Simulation summary

At the PBE level, TaY3O7 (space group C222_1, No. 20) shows a mean electron effective mass of 1.16 electron masses.